Computed values

Task: estimate the HSE06 result for Cl3RhTe6 [No. 167].
Answer: calculated VBM–CBM gap 1.69 eV

Q: What does r2SCAN give for Cu2Ir3Sr [No. 191]?
A: The largest site-resolved magnetic moment is 0.42 μB, the net magnetization is 0.00 T, the absolute value of the spin polarization at EF is 0.0 % and the lowest energy among non-FM spin configurations, referenced to FM is -9 meV per magnetic atom.

Task: estimate the PBE linear response, mean field result for AuMn2NiSb2 [No. 115] (transition: Curie).
Answer: TC^MFA (linear response) 451 K

Task: estimate the r²SCAN+U+V result for CuF6KNi [No. 131] (element: Cu).
Answer: average Hubbard interaction ⟨U⟩ by the linear-response (LR) method at the r2SCAN level 6.11 eV and mean extended Hubbard parameter V for metal–ligand pairs (r2SCAN, linear response) 1.01 eV